Computed values

PBE+D3(BJ) run on NbWTa₂Se₈ (P3m1, no. 156) finished: volume = 21 Å³ per atom
DFT-PBE run on InLiTe₂ (P3m1, no. 156), +2.25% equibiaxial strain in (0001) finished: lowest optical phonon at the zone centre (negative if imaginary) = 32.68 cm⁻¹